DFT results

formula & symmetry & system & functional & lattice thermal conductivity within one 100 nm grain (a) [W/(m K)] & lattice thermal conductivity within one 100 nm grain (b) [W/(m K)] & lattice thermal conductivity within one 100 nm grain (c) [W/(m K)] \\
\hline
TlSmW2O8 & C2/c & at 600 K & DFT (r2SCAN) & 1.2 & 0.85 & 1.5 \\
inverse spinel copper ferrite & Imma & at 300 K & r2SCAN+U & 9.1 & 11 & 5.4 \\
AgScSnS4 & Imma & at 600 K & DFT (r2SCAN) & 1.0 & 0.93 & 0.82 \\
YbBi2O4Cl & P4/mmm & at 600 K & DFT (r2SCAN) & 4.2 & 4.2 & 0.61 \\
praseodymium oxyselenide & P-3m1 & at 600 K & DFT (r2SCAN) & 5.1 & 5.1 & 3.4 \\
BaGaPO & P3m1 & at 600 K & DFT (r2SCAN) & 2.2 & 2.2 & 1.2 \\
CuGeSiP3 & Cm & at 300 K & DFT (r2SCAN) & 7.6 & 13 & 7.0 \\
Li4TiO4 & Cmcm & at 300 K & DFT (r2SCAN) & 6.9 & 5.8 & 8.2 \\
Zn2TeO5 & C2/c & at 300 K & DFT (r2SCAN) & 2.5 & 2.2 & 3.5 \\
Sr2LaTaN4 & Pmn21 & at 300 K & DFT (r2SCAN) & 4.7 & 3.0 & 6.1 \\
CuRuF6 & P-1 & at 600 K & DFT (r2SCAN) & 2.6 & 1.9 & 3.5 \\
dihydroxyaluminum sodium carbonate & Imma & at 300 K & DFT (r2SCAN) & 5.9 & 1.9 & 1.6 \\
Sr3TbRhO6 & R-3c & at 600 K & DFT (r2SCAN) & 1.9 & 1.9 & 3.1 \\
GaAsSeS3 & P1 & at 300 K & r2SCAN+rVV10 & 2.2 & 2.3 & 2.8 \\
cesium hexachlorocerate(IV) & P-3m1 & at 300 K & r2SCAN+rVV10 & 0.51 & 0.51 & 0.40 \\
calcium zirconate & R3c & at 600 K & DFT (r2SCAN) & 3.5 & 3.5 & 3.2 \\
FrAuSiS3 & C2/m & at 300 K & r2SCAN+rVV10 & 0.55 & 0.56 & 0.89 \\
HgCd2SeS2 & Cmc21 & at 300 K & r2SCAN+rVV10 & 0.65 & 0.74 & 0.88 \\
thulium cobaltite & Pnma & at 300 K & r2SCAN+U & 6.7 & 6.3 & 5.7 \\
YBiO3 & Pnma & at 600 K & DFT (r2SCAN) & 2.0 & 2.1 & 2.0 \\
KPrSiS4 & P21 & at 300 K & r2SCAN+rVV10 & 0.80 & 0.98 & 0.53 \\
Ca2MoF8 & C2/m & at 300 K & r2SCAN+U & 1.7 & 3.9 & 1.7 \\
CaZn2P2 & P-3m1 & at 300 K & DFT (r2SCAN) & 4.6 & 4.6 & 2.6 \\
YTiSbO6 & P312 & at 300 K & DFT (r2SCAN) & 5.8 & 5.8 & 4.9 \\